Computed values

* HfZrO4 (No. 7), Y(Zr)-H(i) pair, polar orthorhombic phase, Hf and Zr in alternate (001) planes, charge 0, C1 symmetry, local vibrational mode: the highest of 3, mainly a stretch of O-H: r2SCAN H→D isotope shift of the defect's harmonic vibrational frequency -974.9 1/cm, harmonic H/D frequency ratio with the defect's H replaced by D 1.375, ¹⁶O → ¹⁸O isotope shift of the harmonic frequency for an O atom 0.97 Å from the defect H atom -11.2 1/cm
* near-interface oxygen vacancy in a-HfO2/a-Al2O3, 1.9 Å into the amorphous HfO2 from interface 1, total charge 0, reaction: the O vacancy + H2 → 2 H on its cations: r²SCAN+rVV10 (remark: one path at one site in one model; not checked against measurements) EIS relative to neutral site + H2(g) -0.01 eV, transition-state energy, ETS, with the bare neutral site and H2 in the gas phase as the energy zero 0.10 eV, EFS − E(site⁰) − E(H2, gas) -1.29 eV
* SiCl2N(C(CH3)(NCH3))(CH3) adsorbed on Ni-terminated δ-Ni2Si(100) (axes b < a < c): rev-vdW-DF2 (remark: this method missed its lab check) E_form relative to CH4, NH3, SiH4, HCl and H2 gases -0.12 eV
* the aqueous cleavage of the Si-H bond of SiH(SiH3)2-H (a cluster model of silicon) by water (helped by F⁻), 3 further explicit waters, etchant at 1 mol/L, associative path: r²SCAN-D4/SMD//B3LYP-D4 (remark: this method missed its lab check) Gibbs energy of activation at 25 °C taken as the largest increase from the reactants or any preceding minimum 95.1 kJ/mol, log10(k_Eyring/s⁻¹) per bond at 25 °C with 1 mol/L etchant -3.9
* clean Co(0001) surface, surface Co atom (bonded to 9 Co, and to N of the adsorbate; 0.2 Å above the adsorbate-free surface's top heavy atom; one of 2 alike) beside the adsorbed product of the step SiMe3* → SiMe2* + Me* (earlier: SiMe3(NMe2) dissociates at its bond to NMe2), surface coverage 1.19 nm⁻²: RPBE ΔSCF on r²SCAN+rVV10 geometries (remark: its lab check passed, but had no case like this; its calibration, in a metal, may not carry over; the product may have lower forms; about the mean of a spin-split line) Co 2p3/2 BE (vs. EF, one-point calibration to experiment) 778.19 eV
* low-density a-InGaZnO4 model with ρ = 5.53 g·cm⁻³, Ga atom (bonded to 4 O at 1.80 to 1.91 Å), undefected host, quenched structure no. 1: HSE06 on r²SCAN geometries (remark: such values missed their lab check; a learned potential made the glass) C_Q (e²qQ/h) of ⁷¹Ga 20.4 MHz
* antipolar orthorhombic (Pbca) Hf0.5Zr0.5O2 with Gd on 3.12% of the cation sites and Ta on 3.12% of the cation sites, stress-free, one quasi-random Hf15Zr15GdTaO64 cell: HSE06 on r²SCAN+rVV10 geometries (remark: not checked against measurements; 4f levels left out) computed bandgap energy (counting any defect levels) 5.37 eV
* interstitial Ir in amorphous WSi2, relaxed from the largest voids, site-averaged: RPBE on r²SCAN geometries (remark: the same calculation in r2SCAN missed its lab check; a learned potential made the glass; other atoms move most in some hops; some hops don't start from their lowest state; single hops understate the barrier to diffusion) activation energy of the lowest-barrier elementary jump 1.28 eV, E_sol(TS) of the lowest-barrier hop, ref. bulk Ir -0.10 eV
* extra O atom at an interstitial site inside free-standing monolayer BiOCl: r²SCAN+rVV10 (remark: the same atoms are lower as another defect; not checked against measurements) binding energy of the free neutral atom to the sheet (positive if bound) 0.63 eV
* non-polar orthorhombic (Pbcn) Hf0.5Zr0.5O2 with Cd on 3.12% of the cation sites and compensating vacancies on 1.56% of the O sites, stress-free, one quasi-random Zr16Hf15CdO63 cell: r²SCAN+rVV10 average effective coordination number of O 2.9, mean bond length around O 2.088 Å
* aqueous-phase Si-Si bond-breaking reaction of OH⁻ with the SiH-Si dimer of a nine-atom Si(100) cage saturated with hydrogen (a cluster model of silicon), 3 extra explicit H2O, [etchant] = 1 M, associative pathway: r²SCAN-D4/SMD//B3LYP-D4 (remark: this method missed its lab check) Gibbs free energy of the product complex relative to the separated reactants at 25 °C -62.3 kJ/mol
* GaN(0001) covered by 3/4 ML OH + 1/4 ML H2O at Ga atop sites, band of the bend of OH bonded to Ga (mixed with the wag of OH2 bonded to Ga; the higher in wavenumber of 2 such; 7 modes per cell), A_cell = 1.0 nm²: r²SCAN+rVV10 (remark: the slab has an unscreened polarization field) harmonic freq. (intensity-weighted avg.) 971 1/cm, harmonic frequency with H replaced by D 718 1/cm
* TaC (No. 225), Cl(i), most stable site, Cl takes a site of C and pushes that atom out, Cl next to 6 C and 6 Ta, host C displaced off the lattice sites, Cl taken from Cl2 gas: r2SCAN (remark: not checked against measurements; the small cell strains the interstitial, raising its energy) heat of solution without zero-point correction 8.10 eV, heat of solution with zero-point correction 8.15 eV
* zinc blende AlP, Na(Al): r²SCAN with HSE06 band edges highest stable charge state 1 e, minimum stable charge state -2 e
* H-covered Si0.5Ge0.5(100) surface (2×1, 1 H on each dimer atom), etch step (*Ge)2(*SiH)GeH + F(g) → (*Ge)2(*SiH)Ge• + HF(g) (F• taking H), 1.22 nm² slab model: HSE06-D3(BJ)//r²SCAN+rVV10 with a ωB97M-V cluster correction (remark: not checked against measurements; one random arrangement of the alloy) E(separated products) − E(separated reactants) -2.78 eV, energy of the adsorbed products relative to the separated reactants -2.95 eV, desorption energy of the gas-phase product 0.17 eV
* PhSH adsorbed on Si(100)-(2×1), with one H on each dimer atom, molecular adsorbate, areal density 0.85 nm⁻²: r²SCAN+rVV10 (remark: not checked against measurements) E_slab+ads − E_slab − E_ads,free -0.39 eV